Computed values

DFT-r2SCAN gives N on Si's site in β-Si3N4 [P63/m] (charge +1) a Bader effective charge of an individual N atom at a distance of 0.0 Å from the defect center of 0.21 e, an average partial charge from Bader analysis of 4 nitrogen atoms 1.5 Å away from the defect center of -1.43 e, an average partial charge from Bader analysis of 4 silicon atoms 2.9 Å away from the defect center of 3.08 e, an average partial charge from Bader analysis of 4 silicon atoms 3.0 Å away from the defect center of 3.07 e, a Bader effective charge of an individual N atom at a distance of 3.1 Å from the defect center of -2.31 e and a Bader effective charge of an individual N atom at a distance of 3.3 Å from the defect center of -2.31 e.